* TaVO5 (space group Pmn21): HSE06 computed bandgap 3.11 eV